Computed values

At the DFT-r2SCAN level, the (301) surface of Mg2Ga5 (space group I4/mmm) shows a work function Φ of 4.08 eV.

According to DFT-r2SCAN, wurtz-stannite Ag2CdGeS4 has a lattice thermal conductivity along the most conductive direction at 300 K (BTE, r2SCAN) of 0.81 W/m-K.

At the DFT-r2SCAN level, the (301) surface of PbSiO4 (space group I-4) (remark: may be polar) shows a surface energy γ of 0.88 J/m2.

According to DFT-r2SCAN, the (001) As1 Lu1 O1 Zn1 surface (space group P4/nmm, #129) has an ionization potential of 4.37 eV.

According to full matrix elements in PBEsol, on HSE06's bands, chalcopyrite NaPN2 (space group I-42d, #122) has a mobility of electrons from a full-matrix-element calculation of 46 cm² V⁻¹ s⁻¹.

According to r²SCAN+rVV10, potassium pentafluoroaluminate (space group P4/mmm, #123) has a heat of formation of -3.57 eV atom⁻¹.

According to DFT-r2SCAN, ScPtSi (space group Pnma) has an atomic volume of 16.6 Å³/atom.

At the MPB, on r²SCAN with the gap of HSE06 level, defect chalcopyrite cadmium indium telluride (space group I-4, #82) shows a minimum pitch between two waveguides at 1550 nm of 1284 nm.

According to G₀W₀@r²SCAN, K3 O7 Sc1 Si2 (space group P63/mmc, #194) (start: r²SCAN) has a smallest direct energy gap from single-shot GW with r²SCAN orbitals and eigenvalues of 6.39 eV and a smallest vertical gap minus band gap by single-shot GW on r2SCAN orbitals of 0.00 eV.

According to r²SCAN+rVV10, the (103) Cd2 Se4 Sn1 surface (space group I-4, #82) (remark: may be polar) has a surface energy γ of 0.63 J/m2.

At the DFT-r2SCAN level, Hf1 Na2 Te3 (space group C2/m, #12) shows an atomic volume of 29.9 Å³/atom.

At the DFT-r2SCAN level, Ca3Zn2Ge3 (space group Cmcm) shows a density ρ of 4.53 g cm⁻³, a ΔE vs. competing phases of 49 meV/atom, an E_coh of 3.21 eV atom⁻¹ and a density of states at the Fermi level of 0.08 per eV per atom.

At the DFT-r2SCAN level, the (100) surface of CaCdSi2P4 (space group I-4) shows a surface energy γ of 0.82 J/m2.

According to DFT-r2SCAN, Na3 Sr3 Zn1 (space group Imm2, #44) has a v_F (rms) of 5.03 10⁵ m/s, an a-axis plasma frequency of 3.08 eV, a plasma frequency ω_p along b of 3.85 eV and a c-axis plasma frequency of 3.39 eV.

At the optB86b-vdW level, Hf2NbTe2 (space group I4/mmm) shows an atomic volume of 23.8 Å³/atom.

According to DFT-HSE06, ordered BeTe0.5Se0.5 (space group I-42d, #122) has a calculated band gap E_g of 2.95 eV.

At the r²SCAN, from the optical spectrum level, Mo1 Nb1 Te4 (space group P-6m2, #187) (wavelength: 3540, thickness: 10) shows a conduction-electron plasma energy of 1.98 eV.

At the AMSET (r²SCAN's bands fitted to HSE06's, without spin-orbit coupling) level, N3 Sc1 Y2 (space group P-3m1, #164) (temperature: 300, bands: hse06, carriers: electrons, doping: 19) shows an AMSET thermopower at n = 10¹⁹ cm⁻³ and T = 300 K of -192 μV K⁻¹, a (S²σ)_max (n-type, T = 300 K, AMSET) of 39.4 μW/(cm K²), a maximum n-type power factor along the best axis at 300 K (AMSET) of 40.3 μW/(cm K²), an n-type power factor anisotropy at 300 K (AMSET, best-axis peak over worst-axis value at the same doping) of 1.0 and a maximum figure of merit zT under electron doping at 300 K using an assumed lattice thermal conductivity of 0.90.

According to DFT-r2SCAN, low quartz (silica) has a lattice thermal conductivity along the most conductive direction at 300 K (BTE, r2SCAN) of 8.40 W/m-K.

According to DFT-r2SCAN, the (210) In1 N1 Y3 surface (space group Pm-3m, #221) has a surface energy γ of 1.49 J/m2.

At the DFT-r2SCAN level, the (20-21) C2 Hf1 Mo1 surface (space group P63/mmc, #194) shows a surface energy γ of 2.98 J/m2.

At the DFT-HSE06 level, Ga1 N1 O2 Zn2 (space group P63mc, #186) (temperature: 300) shows a largest principal value of the lattice thermal conductivity tensor at 300 K (HSE06, phonon BTE) of 58.48 W/m-K, a direction-averaged LTC in the isotopically pure limit at 300 K (phonon BTE at the HSE06 level) of 57.38 W/m-K, a four-phonon scattering rate normalized to the total rate for heat-carrying phonons at 300 K (BTE at the HSE06 level) of 8.0 %, a phonon MFP at 50% of cumulative κ_L at 300 K from the HSE06 Boltzmann transport equation of 275.7 nm, a κ_ph(300 K) along a from HSE06 Boltzmann transport calculations of 58.48 W/m-K and a κ_L along b at 300 K (BTE, HSE06) of 58.48 W/m-K.

At the DFT-r2SCAN level, Ca1 Cu2 O4 (space group I41/a, #88) shows a κ_lat along the a axis at 300 K from the phonon Boltzmann equation in r2SCAN of 15.06 W/m-K, a lattice thermal conductivity along the b axis at 300 K (BTE, r2SCAN) of 15.06 W/m-K, a κ_L along c at 300 K (r2SCAN-BTE) of 20.01 W/m-K, a phonon mean-free-path at a normalised accumulated thermal conductivity of 0.5 at 300 K (Peierls–Boltzmann equation, r²SCAN) of 59.7 nm, an average lattice thermal conductivity κ_L at 300 K without isotope scattering (Boltzmann transport equation, r2SCAN) of 16.91 W/m-K and a fractional four-phonon contribution to the inverse lifetime of heat-carrying phonons at 300 K from Boltzmann transport theory at the r2SCAN level of 3.6 %.

According to DFT-r2SCAN, Co1 Ni1 Pr4 (space group Pmc21, #26) has a density ρ of 7.15 g cm⁻³, a ΔE vs. competing phases of 61 meV/atom and a density of states at the Fermi level of 0.92 per eV per atom.

At the DFT-r2SCAN level, Ga1 O3 Si1 (space group P43212, #96) shows an atomic volume of 13.7 Å³/atom.

At the DFT-r2SCAN level, the (121) surface of orthorhombic YF3 (space group Pnma) shows a surface energy γ of 0.85 J/m2.

According to DFT-r2SCAN, the (112) Ag1 Cd1 In1 S3 surface (space group Cm, #8) has a surface energy γ of 0.46 J/m2.

According to r²SCAN+rVV10, for the best-conducting or the mean polarisation, Ba4 K1 O5 (space group Immm, #71) has a lowest plasmon energy for the electric field along the most conductive direction or averaged over directions of 2.05 eV.

According to r²SCAN with independent particles and HSE06's gap, where absorption reaches 1 per μm, BABF (space group P-62c, #190) (remark: by direct transitions alone, 0.66 eV above the indirect gap) has a photon energy at which the absorption coefficient reaches 1 μm⁻¹ of 8.96 eV.

According to r²SCAN+rVV10, Ta3 Te4 (space group P63/m, #176) has a rigidity modulus of 44 GPa and an E-modulus of 110 GPa.

At the r²SCAN+rVV10 level, PrLuO3 perovskite shows a density ρ of 8.46 g cm⁻³ and a ΔE vs. competing phases of -15 meV/atom.

According to DFT-r2SCAN, the (170) surface of ZnTi4N3 (space group Cmcm) has a work function Φ of 3.06 eV.